When the band of the O-H stretch of weakly hydrogen-bonded OH bonded to Si (one mode per cell) at the reacting site after the step O-SiMe3* + AlMe2(OiPr) → O-AlMe(OiPr)* + SiMe4 (earlier: SiMe3(NMe2) binds at O-H and loses NMe2 as HNMe2) on α-cristobalite SiO2(101) slab bearing 4.9 single silanols (≡Si-OH) per square nanometer of surface (cell covering 1.6 square nanometres) is calculated with r2SCAN+rVV10 (remark: not checked against measurements; the product may have lower forms), the infrared intensity (per cell, field normal to the surface) is 18 km/mol.

We ran harmonic transition-state theory on RPBE//rev-vdW-DF2 on the reaction HfCp2(NH)* + H* → HfCp(NH)* + CpH* on Hf/N-terminated HfN(100) (remark: an adsorbate's ring lies on the surface, and has nearly left its metal; the saddle is only one stage's, and another may be higher; the barrier may be far too high, as the path may not begin at the reactant's lowest pose; DFT didn't follow the whole path) and found that its log10 of the forward rate constant in s⁻¹ (200 °C, per site at unit coverages) is -6.7, its log10 of the forward rate constant in s⁻¹ (300 °C, per site at unit coverages) is -3.3 and its log10 of the forward rate constant in s⁻¹ (400 °C, per site at unit coverages) is -0.9.

When SiH3N(CH3)2(ads) → SiH2N(CH3)2(ads) + H(ads) over Cp-precovered (1.9 per nm²) Ni/Si-terminated NiSi(111) (1.54 nm² of surface per periodic cell) is calculated with rev-vdW-DF2 (remark: this method missed its lab check on clean surfaces' barriers; the saddle has no imaginary mode on a rigid slab; any barrier to entering the layer is left out; the saddle is mainly another motion than the bond's breaking), the energy of the transition state relative to the gas-phase reactant is -0.62 eV.

When F_N–B_Ga in wurtzite gallium(III) nitride in P63mc (charge +1, spin 1/2, about C1 symmetry, nucleus: Ga with 3 N at 1.91 to 1.92 Å and 1 F at 1.97 Å, 3.33 Å from the atom with the most spin) is calculated with PBEsol on HSE06 geometries (remark: this charge is never the stable one), the quadrupole coupling eQVzz/h of ⁶⁹Ga is 58.5 MHz and the net spin on the atom (in its Voronoi cell) is 0.043 electrons.

We ran rev-vdW-DF2 on substitutional Zn on the Hf site in freestanding 1T-HfS2 monolayer (remark: not checked against measurements) and found that its formation energy when neutral (from hcp Zn and hcp Hf) is 5.28 eV.

When Nb on Zr's site next to interstitial F in monoclinic ZrO2 in P21/c (charge -2, spin 1, about C1 symmetry, nucleus: O with 2 Zr at 2.01 to 2.03 Å and 1 Nb at 2.10 Å, 2.1 Å from the atom with the most spin) is calculated with r2SCAN on HSE06 geometries (remark: the sign means little, as η is near 1), the quadrupole coupling eQVzz/h of ¹⁷O is 1.75 MHz.

We ran DFT-r2SCAN on Cu-doped Ir(111)/bcc Ta(110) coincidence interface (areal solute density 1/0.77 nm⁻², commensurate 6:5 surface cells, θ = 19.5°, ε(Ta) = 0.8%, -1.3%) (remark: this method missed its lab check; an idealized interface, with no sites tried inside the Ta; the conductor would break within itself first) and found that its Rice-Wang change in the work of separation per solute atom (negative if embrittling) (solute on the Ir fracture surface) is -0.17 eV and its change in the work of separation per area (solute on the Ir fracture surface) is -0.04 J/m².

When oxygen vacancy near the a-Al2O3/a-SiO2 interface (6.1 Å into the amorphous SiO2 from interface 1, total charge 0, reaction: among the atoms of Si-Si + a free H atom, a step that forms Si-H) is calculated with r2SCAN+rVV10 (remark: one path at one site in one model; a more direct path may be much lower; may include a change elsewhere in the stack; the start is hardly a minimum; not checked against measurements), the forward barrier is 0.02 eV.

We ran r2SCAN-D4/SMD//B3LYP-D4 on aqueous Si–F bond cleavage in Si(OH)F2-F by H2O with the assistance of HF (plus 3 explicit H2O, etchant conc. 1 M, proceeding associatively) (remark: this method missed its lab check) and found that its Gibbs energy of the reactant complex relative to the separated reactants (25 °C) is 15.8 kJ/mol and its Gibbs energy of the first transition state relative to the separated reactants (Si-O forms, 25 °C) is 27.2 kJ/mol.

When Co(acac)3 adsorbed on Co/Si-terminated CoSi(100) precovered with 2.6 CH3 per nm² (1.56 nm² cell, acac: acetylacetonate) is calculated with optB88-vdW//rev-vdW-DF2 (remark: the same calculation in rev-vdW-DF2 missed its lab check on clean surfaces), the adsorption energy (negative if bound) is -2.09 eV and the change in adsorption energy from the clean surface (positive if weaker) is 0.23 eV.

We ran DFT-HSE06 on the Hg_Al defect in w-aluminium nitride (charge 0, spin 1/2, about C3v symmetry, nucleus: N with 4 Al at 1.89 Å, 2.86 Å from the atom with the most spin, mean of 3 alike) and found that its isotropic ¹⁴N hyperfine coupling a is 2.93 MHz, its axial ¹⁴N hyperfine coupling b (A∥ = a + 2b) is 2.12 MHz, its quadrupole coupling eQVzz/h of ¹⁴N is -0.08 MHz, its net spin on the atom (in its Voronoi cell) is 0.037 electrons, its net s spin on the atom (in its PAW sphere) is 0.002 electrons and its net p spin on the atom (in its PAW sphere) is 0.027 electrons.

We ran r2SCAN molecular dynamics on the recoil ejection of F from the surface of initially bare Al(100), then modified (added F: 6.3 per nm²) (kick along the outward normal to the F atom, which has 1 F-Al bond to the surface and is outermost, 1.27 nm² cell at 0 K, one trajectory after a recoil of 8.199 eV) and found that its rise of the F (at 6.16 fs) is 0.53 Å, its rise of the F (at 13.51 fs) is 1.07 Å, its rise of the F (at 21.03 fs) is 1.51 Å, its rise of the F (at 32.28 fs) is 2.04 Å, its rise of the F (at 45.99 fs) is 2.57 Å and its rise of the F (at 58.79 fs) is 3.02 Å.

We ran transition-state theory on RPBE with r2SCAN+rVV10's prefactor on a tin adatom on silver (100) (remark: the same calculation in r2SCAN+rVV10 missed its lab check on barriers; the prefactor is assumed, and may be tenfold off) and found that its rate per path of exchange with a surface atom (25 °C) is 190000 s⁻¹, its rate per path of exchange with a surface atom (100 °C) is 5e+06 s⁻¹, its rate per path of exchange with a surface atom (250 °C) is 2.1e+08 s⁻¹ and its rate per path of exchange with a surface atom (400 °C) is 1.7e+09 s⁻¹.

When N on P's site next to Si on Ga's site in zinc-blende GaP in F-43m (charge 0, spin 1/2, about Cs symmetry, nucleus: Ga with 4 P at 2.36 to 2.38 Å, 7.37 Å from the atom with the most spin, mean of 2 alike) is calculated with DFT-HSE06 (remark: probably depends on the cell's size; the isotropic part lacks core polarization), the principal ⁶⁹Ga hyperfine value (smallest in size) is 110 MHz, the principal ⁶⁹Ga hyperfine value (middle in size) is 112 MHz and the principal ⁶⁹Ga hyperfine value (largest in size) is 119 MHz.

We ran HSE06 ΔSCF on r2SCAN+rVV10 geometries on a C atom (in CH3; bonded to 3 H, and to Ge of the surface) of the adsorbed product of the step AlMe2(OiPr) → AlMe(OiPr)* + Me* on bare Ge(100) slab with p(2×2) dimer buckling (θ = 0.78 nm⁻²) (remark: not checked against measurements; the product may have lower forms) and found that its core-level C 1s binding-energy shift (relative to C bonded to 3 H and Al in gaseous AlMe2(OiPr)) is -1.00 eV.

When the reaction Al* + 3 F* + 2 CH3COOH(g) → AlF(CH3COO)2(g) + 2 HF(g) at the added Al atom (originally bonded to 5 F) on α-AlF3(01-12) with an added AlF3 monomer (simulation cell with a 1.92 nm² cross-section parallel to the surface) is calculated with rev-vdW-DF2//r2SCAN+rVV10 (remark: r2SCAN+rVV10 missed its lab check on which materials etch), the overall reaction energy per atom removed is 2.56 eV.

We ran r2SCAN+rVV10//rev-vdW-DF2 on the elementary step CH3CH2OH(ad) → CH3CH2O(ad) + H(ad) on acac-modified Mo(110) (ligand density 2.3 nm⁻²) (1.75 nm² cell, acac: acetylacetonate) (remark: not checked against measurements; the layer has a lower arrangement that the search missed) and found that its reaction energy (each species adsorbed separately) is -1.60 eV.

We ran PBEsol on r2SCAN geometries on the K_Al defect in copper dialuminide (CuAl2) in I4/mcm (Δμi ≤ 0 and vacancy E_f ≥ 0 as the only bounds on the rich limits, no limits from other compounds) (remark: not checked against measurements) and found that its solution energy (Cu-rich, K from bulk K) is 2.37 eV and its solution energy (Al-rich, K from bulk K) is 2.63 eV.

When a surface Ti atom (bonded to 5 N, and to Al of the adsorbate; 0.1 Å below the adsorbate-free surface's top heavy atom) beside the adsorbed product of the step AlMe2Cl → AlMeCl* + Me* on clean (100) surface of TiN (θ = 0.86 nm⁻²) is calculated with PBEsol ΔSCF on r2SCAN+rVV10 geometries (remark: its lab check passed, but had no case like this; the program warned about the relaxation's electronic state; the product may have lower forms), the core-level Ti 2p3/2 binding-energy shift (relative to the substrate's own line) is -0.17 eV.

When O_i near the a-HfO2/a-In2O3 interface (2.4 Å into amorphous HfO2 from interface 1, bonded to 1 Hf + 2 O at charge +2 and to 2 Hf + 2 In at charge -2) is calculated with DFT-HSE06 (remark: one site in one model; the defect moves or rebonds away from this site), the net spin moment (charge state +1) is 1 μB, the length of the O atom's shortest bond, to Hf (charge state +1) is 2.020 Å, the intrinsic atomic orbital (IAO) charge of the O atom (charge state +1) is -0.78 e and the largest Hirshfeld spin of one atom, on O (charge state +1) is 0.49 μB.

When an O dangling bond (backed by one Si) near the interface of SiO2 on Si0.75Ge0.25(110) strained to Si (5.7 Å into the amorphous SiO2 from interface 1, total charge 0, reaction: O-H → bare O + H on a nearby anion) is calculated with DFT-r2SCAN (remark: one path at one site in one model; not checked against measurements), the forward barrier is 2.53 eV, the reverse barrier is 0.13 eV and the reaction energy (final less initial state) is 2.40 eV.

When an O atom (bonded to 2 Ga and 1 Zn; 4.00 Å from the defect) at an O vacancy (charge 0; the missing O was bonded to 2 Ga and 1 Zn; nearest metals Ga at 1.5 Å, Ga at 1.6 Å, Zn at 2.2 Å, Zn at 3.6 Å and Zn at 3.6 Å) in amorphous InGaZnO_x (In/Ga/Zn molar ratio 1/4/1) is calculated with LAK on r2SCAN geometries (remark: such values missed their lab check; a learned potential made the glass), the quadrupole coupling C_Q of ¹⁷O is 5.32 MHz.

We ran B3LYP-D4/C-PCM on the second intermediate in the aqueous cleavage of the Si-B bond of SiH2(OH)-BH3⁻ (a cluster model of boron-doped silicon) by F⁻ with NH4⁺ (3 further explicit waters, etchant at 1 mol/L, its parts already together, direct path with no adduct; at this point: with the bond whole) and found that its Si-B distance (bond to the leaving group) is 2.391 Å.

When gaseous YCl3(PMe3) (name: trichloro(trimethylphosphine)yttrium) is calculated with ωB97X-D3(BJ), the Y-Cl distance (center to ligand) is 2.465 Å, the Y-P distance is 2.775 Å, the Cl-Y-Cl angle is 120 degrees, the smallest Cl-Y-P angle is 91 degrees and the largest Cl-Y-P angle is 93 degrees.

When the W_i defect in dinickel silicide (Ni2Si) in Pnma is calculated with PBEsol on r2SCAN geometries (remark: not checked against measurements; it pushes an atom of Ni off its site), the solution energy (against bulk W) is 4.53 eV.

We ran dielectric-dependent range-separated hybrid r2SCAN on free-standing 2H-MoSe2 ML with Mn at one Mo site and an H atom adsorbed beside it (remark: the defect holds the carrier little better than the perfect sheet does; such values missed their lab check) and found that its transition level above valence band (-1/-2) is 2.68 eV, its transition level below conduction band (-1/-2) is -0.24 eV and its transition level relative to the vacuum level (-1/-2) is -3.31 eV.

We ran rev-vdW-DF2 on one Sn_Si substitutional defect at 2.7 Å depth under the h-MoSi2(10-11) surface with Si termination (remark: this method missed its lab check on pure metals) and found that its substitution energy (Sn taken from solid α-Sn, Si returned to solid Si) is 1.81 eV and its segregation energy (from the like site 4.5 Å deep, negative if this site is favored) is -0.17 eV.

When wz-AlN:Be,Ge with 8.33% Be and 8.33% Ge as percentages of all cation sites (unstressed, one Al40Be4Ge4N48 SQS, +P to −P along the lowest unconstrained path located, 48 f.u. switched) is calculated with DFT-PBEsol (remark: not checked against measurements), the switching barrier is 83.5 meV per formula unit.

When interstitial H near the interface of amorphous Al2O3 on monolayer MoS2 (5.7 Å into the amorphous Al2O3 from interface 2, bonded to 1 O at charge +1, bonded to 2 Al at charge -1) is calculated with TASK (remark: one site in one model; shallow levels aren't counted; its depth differs with its charge), the stable charge across the gap of monolayer MoS2 is 1 e.

We ran binary-encounter-Bethe (BEB) theory on G0W0 levels//ωB97X-D3(BJ) on gaseous AlMe2(NEt2) (name: (diethylamido)dimethylaluminium) (remark: not checked against measurements) and found that its total electron-impact ionization cross section at 10 eV is 0.299 Å², its total electron-impact ionization cross section at 12 eV is 1.04 Å², its total electron-impact ionization cross section at 15 eV is 3.56 Å², its total electron-impact ionization cross section at 20 eV is 9.24 Å², its total electron-impact ionization cross section at 30 eV is 17.2 Å² and its total electron-impact ionization cross section at 50 eV is 23.3 Å².

We ran PBE0-D3(BJ) on r2SCAN+rVV10 geometries on the reaction Si-O + H2S → Si-SH + H-O of one molecule with one Si-O bond in fluorine-doped silicate glass (SiOF) with 7 at% F (Si36F8O68 supercell) (site selected for a low-lying product state, Si–O distance 1.63 Å, first shell of 4 O for the attacked Si and 2 Si for the leaving O, Si–O–Si = 128°) (remark: barely checked against measurements; the glass is a bond-switching model; probably about 0.2 eV too low, to judge by coupled cluster on molecules) and found that its transition-state energy (relative to the free gas and the empty glass) is 2.83 eV and its activation barrier (from the molecule's lowest state beside the bond) is 2.78 eV.

We ran r2SCAN+rVV10 with PBEsol's Born charges and ε∞ on Zr-substituted Ruddlesden-Popper Sr5Ti4O13 (2 Zr on Ti sites per 2 f.u.) (lowest arrangement found, stress-free, space group Cc, the ideal Ruddlesden-Popper cell's axes a ≤ b, single domain at 0 K and fixed strain) (remark: this method missed its lab check; the cell is polar, so this may be a frozen ferroelectric's response) and found that its lowest principal static permittivity is 34.5, its middle principal static permittivity is 173 and its highest principal static permittivity is 232.